{"formula": "TaNbC2", "sg": "P4/mmm", "case": "(110) surface, 8.9 Å film", "xc": "RPBE", "remark": "doubtful: it includes the strain energy of another functional's geometry", "surface energy σ [J m⁻²]": 1.35}
{"formula": "rock-salt HfN", "sg": "Fm-3m", "case": "(001) face, 9.1-Å-thick slab", "xc": "DFT-PBE", "nearest-neighbor distance averaged over all atoms [Å]": 2.196, "film thickness t from the outermost nuclear positions [Å]": 6.904, "separation of the closest pair of atoms [Å]": 2.114}
{"formula": "orthorhombic SrCuO2", "case": "(001) face, 5.9-Å-thick slab", "xc": "DFT-PBEsol", "density of states N(E) averaged over approximately EF ± 0.2 eV [states/eV per atom]": 0.723}
{"formula": "AuMg", "sg": "R-3m", "xc": "DFT-PBE", "density of states N(E) averaged over approximately EF ± 0.4 eV [states/eV per atom]": 0.278}
{"formula": "CaC2-II", "case": "N substituting for C (N_C), 1 out of 16", "xc": "r2SCAN+rVV10", "remark": "doubtful: it includes the strain energy of another functional's geometry", "substitution energy E_sub [eV]": -1.44}
{"formula": "Li2Fe2PSb", "sg": "P4mm", "xc": "DFT-PBEsol", "remark": "doubtful: the average over energy may be far from the value at the Fermi level itself, and can even change the other way", "density of states N(E) averaged over approximately EF ± 0.4 eV [states/eV per atom]": 0.594}
{"formula": "Co", "case": "(110) thin film, thickness ≈ 9 Å", "xc": "DFT-PBEsol", "unit-cell edge length a [Å]": 2.448, "b-axis length [Å]": 3.462, "nearest-neighbor distance averaged over all atoms [Å]": 2.358, "geometric thickness (center to center of the outermost atoms) [Å]": 7.121}
{"formula": "gamma-P3N5", "sg": "Imm2", "case": "(100) surface, 5.2 Å film", "xc": "DFT (LDA)", "ionization potential (IP) [eV]": 6.95}